Simulation summary

| Formula | Symmetry | System | Functional | Remark | Result |
|---|---|---|---|---|---|
| MoO$_{2}$F* on Mo(111) | - | - | r2SCAN+rVV10//rev-vdW-DF2 | the same calculation in rev-vdW-DF2 missed its lab check | adsorption energy, with more negative values meaning stronger binding -7.24 eV; E$_{f}$ (vs. Mo(s), HF(g), H$_{2}$O(g), H$_{2}$(g)) -5.20 eV |
| a-InGaZnO$_{4}$ | - | O atom (bonded to 3 In and 1 Ga; 2.58 Å from the defect) at an O vacancy (charge +2; the missing O was bonded to 3 In and 1 Zn; nearest metals In at 2.2 Å, Zn at 2.3 Å, In at 2.4 Å, In at 2.6 Å and Ga at 3.1 Å) | HSE06 on r2SCAN geometries | such values missed their lab check; a learned potential made the glass | ¹⁷O NMR quadrupolar coupling parameter C_Q -0.86 MHz |
| dissociation step c-CH(O)CHCHCHCH(ad) → c-C5H5(ad) + O(ad) on rhodium (111) | - | - | harmonic transition-state theory on optB88-vdW//rev-vdW-DF2 | the same calculation in rev-vdW-DF2 missed its lab check on barriers | lg(k$_{fwd}$/s⁻¹) at 200 °C 7.3; lg(k$_{fwd}$/s⁻¹) at 300 °C 8.3; lg(k$_{fwd}$/s⁻¹) at 400 °C 9.0; log10 k$_{b}$ (s⁻¹ per site, unit coverages) at 300 °C -0.6 |
| methylated a-SiO$_{2}$ (SiOCH model) with 2.8 Si-CH$_{3}$ and 1.4 OH per nm² | - | tricarbonyl(trimethylenemethane)ruthenium adsorbed on a full inhibitor layer of tris(dimethylamino)(methyl)silane (bound by SiMe(NMe2)3 + H* → SiC5H15N2* + C2H7N; 0.7 per nm²), surface cell area 1.45 nm² | transition-state theory on HSE06-D3(BJ)//r2SCAN+rVV10 | not checked against measurements; one patch of a glass that a learned potential made; the slab may have a lower form; with estimated vibrations | log10 of the molecular desorption rate constant in s⁻¹ at 150 °C 11.3; log10 of the molecular desorption rate constant in s⁻¹ at 250 °C 12.5 |
| clean (0001) facet of Ru | - | (cyclopentadienyl)tris(dimethylamido)hafnium adsorbed on a full inhibitor layer of hexafluoroacetylacetone (enol) (bound by Hhfac → C5HO2F6* + ½ H2; 2.5 per nm²), surface cell area 1.57 nm² | optB88-vdW//r2SCAN+rVV10 | not checked against measurements | molecular adsorption energy (negative if bound) -1.05 eV |
| wurtzite AlN | P63mc | C on N's site, net spin 0 μB at charge +3 and 1 μB at charge +2 | DFT (r2SCAN) | one charge is never the lowest (negative U); the spin is unsure; one charge would lose its carrier to a band; such values missed their lab check | energy released on relaxing charge state +3 from the equilibrium geometry of charge state +2 to its own 1.00 eV; Huang-Rhys parameter for charge state +3, from the relaxed geometry of charge state +2 19; effective vibrational energy ħΩ of the charge +3 state along the +3/+2 configuration coordinate 47 meV; energy released on relaxing charge state +2 from the equilibrium geometry of charge state +3 to its own 1.33 eV; Huang-Rhys parameter for charge state +2, from the relaxed geometry of charge state +3 26; effective vibrational energy ħΩ of the charge +2 state along the +3/+2 configuration coordinate 47 meV |
| amorphous Ga-Zn mixed oxide with a molar Ga-to-Zn ratio of 2:1 | - | Ga atom (neighbours O at 1.81, 1.84, 1.86 and 1.87 Å; nearest metal Zn at 2.78 Å; 5.83 Å from the defect) at an O vacancy holding one H (charge 0; as H on metal; the missing O was bonded to 2 Ga and 1 Zn; nearest metals Zn at 1.9 Å, Ga at 2.0 Å, Ga at 2.5 Å, Ga at 2.7 Å and Ga at 3.2 Å) | HSE06 on r2SCAN geometries | a learned potential made the glass; this form is never the stable one in HSE06 | s-projected atomic spin population (PAW sphere) 0.003 electrons; n$_{p}$↑ − n$_{p}$↓ within the atomic PAW sphere 0.004 electrons; spin-up minus spin-down d occupation in the atom's PAW sphere 0.001 electrons |
| C | Fd$\bar{3}$m | tensile axis ∥ [221], all other σ$_{ij}$ = 0 | DFT (r2SCAN) | - | minimum C–C distance at maximum stress among atoms that are neighbors in the unstrained crystal 1.53 Å; longest C–C bond length at peak stress (bonds as defined in the unstrained crystal) 1.80 Å |
| the gas-phase dissociative ionization e⁻ + Mg(SiH3)Cl → MgCl + SiH3⁺ + 2 e⁻ | - | - | B2GP-PLYP-D3(BJ)//ωB97X-D3(BJ) | not checked against measurements | thermochemical onset at 0 K 10.48 eV |
| HfZrO4 | Pc | Y on Zr's site, polar orthorhombic phase, Hf and Zr in alternate (001) planes, charge -1, atom: O with 1 Hf at 2.05 Å, 1 Zr at 2.08 Å and 1 Y at 2.15 Å, 2.2 Å from the defect | r2SCAN ΔSCF | such values missed their lab check | O 1s core-level shift relative to the same site in the perfect crystal -0.43 eV; O 1s binding energy minus its site-averaged value in the defect-free lattice -0.65 eV; initial-state contribution to the O 1s core-level shift relative to the same site in the perfect crystal -0.53 eV; screening contribution to the O 1s binding-energy shift with respect to the corresponding site in the pristine crystal 0.10 eV |
| surface reaction hfac(ads) + CH$_{3}$CH$_{2}$OH(ads) → Hhfac(ads) + CH$_{3}$CH$_{2}$O(ads) on Cu(111) | - | Hhfac: hexafluoroacetylacetone (enol), hfac: hexafluoroacetylacetonate | harmonic transition-state theory on optB88-vdW//rev-vdW-DF2 | the same calculation in rev-vdW-DF2 missed its lab check on barriers; a lower minimum lies just before the saddle | log₁₀(k$_{1}$/s⁻¹), forward step, per site with θ = 1 for each adsorbed reactant, T = 200 °C 8.6; log₁₀(k$_{1}$/s⁻¹), forward step, per site with θ = 1 for each adsorbed reactant, T = 300 °C 9.0; log₁₀(k$_{1}$/s⁻¹), forward step, per site with θ = 1 for each adsorbed reactant, T = 400 °C 9.3 |
| hydroxylated monoclinic HfO2(-111), with 2.3 terminal OH and 2.3 bridging OH per nm² | - | C atom (bonded to 2 H and 2 C; 2.4 Å above the adsorbate-free surface's top heavy atom; one of 3 alike) of intact adsorbed HexSH, coverage 0.76 per nm² | r2SCAN on r2SCAN+rVV10 geometries | - | atoms-in-molecules (AIM) charge on C in the ground state 0.07 e; Q$_{Bader}$ of C (final state, incl. core-hole charge) -1.07 e; core-hole-induced increase in the adsorbate's Bader electron count (overestimates CT) 0.08; CLS_max − CLS_min for C 1s over like atoms (initial state) 0.37 eV |
| amorphous In-Ga mixed oxide with a molar In-to-Ga ratio of 3:1 | - | H atom (of a hydroxyl; nearest O at 0.994 and 1.68 Å; its O has Ga at 1.91 Å (which has 4 O), In at 2.22 Å (6 O), In at 2.27 Å (6 O)) at interstitial H (charge +1; as a hydroxyl; nearest metals Ga at 2.3 Å, In at 2.6 Å, In at 2.8 Å, In at 3.0 Å and In at 3.0 Å) | HSE06 on r2SCAN geometries | such values missed their lab check, which had only other elements; a learned potential made the glass | C_Q (e²qQ/h) of ²H 0.212 MHz; asymmetry parameter of the nuclear quadrupole interaction 0.07 |
| Si | Fd-3m | N on Si's site at the Lomer edge dislocation, Burgers vector 1/2⟨110⟩, line along ⟨110⟩, glide plane (001), core structure: 5/7 ring, one defect per 15.4 Å of line | DFT (r2SCAN) | the crystal between the cell's cores is strongly sheared | nearest-neighbor distance of N at the dislocation core, charge state +1 1.91 Å; Loewdin partial charge of the nitrogen atom at the dislocation core, for overall defect charge +1 -0.77 e; distance of the lowest-energy site from the dislocation core centre, charge state +1 4.0 Å; percentage excess in Voronoi volume, in the pristine core, at its preferred site in charge state +1 -10.9 % |
| gas-phase EI fragmentation pathway ScCl$_{3}$(NH$_{3}$) + e⁻ → ScCl$_{2}$(NH$_{3}$) + Cl⁺ + 2e⁻ | - | - | PBE0-D3(BJ)//ωB97X-D3(BJ) | not checked against measurements | thermochemical onset at 0 K 18.20 eV |
| non-crystalline In–Ga–Zn oxide with [In]:[Ga]:[Zn] = 3:2:1 | - | O atom (bonded to 2 In, 1 Ga and 1 Zn; 2.43 Å from the defect) at an O vacancy (charge +2; the missing O was bonded to 3 In and 1 Ga; nearest metals Ga at 2.1 Å, In at 2.3 Å, In at 2.4 Å, In at 2.8 Å and Zn at 2.9 Å) | LAK on r2SCAN geometries | such values missed their lab check; a learned potential made the glass; includes a lasting rearrangement of the glass; the sign means little, as η is near 1 | ¹⁷O NMR quadrupolar coupling parameter C_Q -2.85 MHz |
| 4H-SiC with SiO$_{2}$ films on its polar faces | - | O atom (bonded to 1 C at 1.45 Å and 1 Si at 1.69 Å with an angle of 118°; 4.1 Å from the defect's centre; 0.5 Å into the amorphous SiO2 from the interface at the C face (000-1) of 4H-SiC) at an O vacancy (charge +2; 1.7 Å into the amorphous SiO2 from the interface at the C face (000-1) of 4H-SiC) in a stack | r2SCAN ΔSCF on HSE06 geometries | atoms' shifts narrowly missed their lab check; one small model of the interface | O 1s BE shift vs. the same atom without the defect 0.94 eV |
| a 6-atom Ir cluster on bare TaC(100) | - | lowest form found, unreacted with the surface | DFT (PBEsol) | the same calculation in r2SCAN+rVV10 missed its lab check; a larger cell may hold a lower, longer shape | ΔE for detaching one adatom to infinite separation on the surface 0.93 eV |
| Si(GeH$_{3}$)$_{2}$(OH)–H in an aqueous environment | - | dash indicates the target bond, before onset of attack | B3LYP-D4/C-PCM | - | Si–H distance to the leaving group 1.485 Å |
| non-crystalline In–Ga–Zn oxide with [In]:[Ga]:[Zn] = 5:1:3 | - | O atom (bonded to 4 Zn at 1.92 to 2.03 Å), quenched structure 4, no defects | HSE06 on r2SCAN geometries | such values missed their lab check; a learned potential made the glass | ¹⁷O NMR quadrupolar coupling parameter C_Q 1.71 MHz |
| 2H-WSe$_{2}$ | P6$_{3}$/mmc | $\mathrm{Ru_{W}}$ center | r2SCAN+rVV10 with HSE06 band edges | less sure for a partly filled d or f shell | donor level (+/0) above E$_{v}$ 0.60 eV; donor level (+/0) below E$_{c}$ 0.90 eV |
| the gas-phase ion-pair formation e⁻ + Si(CH2SiMe3)(OMe)3 → Si(CH2SiMe3)(OMe)2⁺ + OCH3⁻ + e⁻ | - | - | B2GP-PLYP-D3(BJ)//ωB97X-D3(BJ) | not checked against measurements | thermochemical onset at 0 K 9.22 eV |
| the (11-21)[1-100] symmetric tilt grain boundary in hcp Zr | - | - | DFT (r2SCAN) | r2SCAN puts another bulk phase lower | r$_{void}$,max (void center to nearest nucleus) 2.26 Å |
| gas-phase dissociative ionization e⁻ + Si(NMe2)4 → Si(NMe2)3 + NMe2⁺ + 2 e⁻ | - | - | B2GP-PLYP-D3(BJ)//ωB97X-D3(BJ) | not checked against measurements; a ground state's spin is unsure; the ion is taken intact, though it has a lower isomer | thermochemical onset at 0 K 13.01 eV |
| Hf$_{2}$Si$_{2}$O$_{5}$N$_{2}$ (amorphous) | - | reaction Hf-N + NH3 → Hf-NH2 + H-N of one molecule with one Hf-N bond, for one 2.06 Å bond picked to give a low-energy transition state, where N bonded to 4 Hf (at 94°, 103° and 136° to the bond) is displaced from Hf bonded to 3 O and 2 N | transition-state theory on r2SCAN+rVV10 | not checked against measurements; a learned potential made the glass; other bonds change too; the search is unsure in glasses with a metal; the attacked bond doesn't fully break; no tunnelling or back reaction | base-10 logarithm of the unimolecular rate constant in s⁻¹ for reaction of the pre-reactive complex at 400 °C 3.0; common logarithm of the rate per bond in s⁻¹ at sorption equilibrium with 1 bar of gas at 400 °C 3.0; base-10 logarithm of the unimolecular rate constant in s⁻¹ for reaction of the pre-reactive complex at 900 °C 7.3; common logarithm of the rate per bond in s⁻¹ at sorption equilibrium with 1 bar of gas at 900 °C 5.2 |
| gaseous Hf(SH)2 | - | name: bis(sulfanyl)hafnium | r2SCAN-D4//ωB97X-D3(BJ) | not checked against measurements | IE_v 7.49 eV; adiabatic ionization energy (AIE) 6.87 eV; vertical electron affinity EA_v 1.15 eV; electron affinity E(optimized neutral) − E(optimized anion) 1.22 eV; VDE (anion) 1.31 eV |
| Al | Fm$\bar{3}$m | type-B ledge (close-packed, with a triangular microfacet as its riser) on the (111)-oriented surface, one atomic layer in height, derived from (775) without reconstruction, steps separated by terraces of width 15.6 Å | DFT (PBEsol) | - | reduction in step energy per period due to relaxation 43 meV; number of extra broken bonds per step period relative to the terraces (3.41 Å cutoff) 2; period along the step edge 2.84 Å; h$_{step}$ 2.32 Å |
| free pair of neutral helium and mercury atoms | - | lowest-energy electronic state found | scalar-relativistic r2SCAN | - | energy of the next electron configuration found above the lowest at 0.1 Å separation 0.28 eV; energy of the next electron configuration found above the lowest at 0.125 Å separation 0.35 eV; energy of the next electron configuration found above the lowest at 0.15 Å separation 0.43 eV; energy of the next electron configuration found above the lowest at 0.2 Å separation 0.51 eV; energy of the next electron configuration found above the lowest at 0.25 Å separation 0.58 eV; energy of the next electron configuration found above the lowest at 0.3 Å separation 0.42 eV |
| (100) facet of HfF$_{4}$ | - | reaction Hf(OCH3)3* + F* + Si(CH3)3(OCH3)(g) → Hf(OCH3)4* + SiF(CH3)3(g) at a top Hf atom (originally bonded to 6 F), 1.52 nm² supercell | rev-vdW-DF2//r2SCAN+rVV10 | not checked against measurements; a state may be metastable | ligand uptake energy (negative = exothermic) 0.06 eV |
| gas-phase reaction HfI4 + SiH(OSiH3)3 → Hf(Si(OSiH3)3)I3 + HI | - | second reactant: a molecular model of a hydride; surface modeled: silica | r2SCAN-D4//ωB97X-D3(BJ) | not checked against measurements; the new group bends back onto the metal, which a surface may not allow | H(products) − H(reactants) at 298 K 199.5 kJ/mol |
| Pt-Al compound Pt$_{2}$Al | Pmma | relaxed using the r2SCAN functional, b the shortest axis and a the longest | LAK | - | a-axis ρ₀λ figure of merit in the constant-mean-free-path approximation 51.5 ×10⁻¹⁶ Ω m²; (ρ₀λ)_b, constant mean free path 40.1 ×10⁻¹⁶ Ω m²; ρ₀λ product along c (constant mean free path approximation) 72.3 ×10⁻¹⁶ Ω m²; ratio λ/⟨σ⟩ of mean free path to direction-averaged conductivity (constant λ) 51.6 ×10⁻¹⁶ Ω m² |
| aqueous-phase [Ta(C$_{2}$H$_{4}$O$_{2}$)(OH)$_{3}$(H$_{2}$O)] | - | distorted octahedral, singlet, ligand bound by 2 alcohol O; ligand, in any protonation state: ethylene glycol | B3LYP-D4/C-PCM with no outer waters | - | shortest bond length from Ta to the ligand's alcohol O 1.973 Å; longest bond length from Ta to the ligand's alcohol O 1.995 Å; d$_{min}$(Ta–OH) 1.933 Å; largest Ta–O(hydroxido) bond distance 1.958 Å; Ta–OH2 bond length 2.334 Å |